Simulation summary

A C atom (bonded to N and 3 C; one of 2 alike) of intact adsorbed SiH2(NHtBu)2 on clean monoclinic ZrO2(-111) surface (surface coverage 0.75 nm⁻²) was studied in r2SCAN+rVV10, where its C–N bond length equals 1.49 Å, its smallest bonded C–C distance equals 1.52 Å, its maximum bond distance r_max(C–C) equals 1.53 Å and its height z (z = 0 at the top heavy atom of the adsorbate-free surface) equals 2.4 Å. Within PBEsol at r2SCAN's lattice, a defect pair of a C atom occupying a B lattice site and a B vacancy defect (C_B–Vac_B) in zinc-blende BN (defect charge 0, Cs point symmetry) is found to have a defect bond length d_C-N (shortest) of 1.409 Å. Within r2SCAN+rVV10, a C atom (bonded to N and 3 C) of intact adsorbed Ta(NtBu)(NEt2)3 on clean Mo(110) (surface coverage 0.65 nm⁻²) is found to have a C–N bond length of 1.49 Å, a r(C-C) of 1.54 Å and a height z (z = 0 at the top heavy atom of the adsorbate-free surface) of 3.2 Å.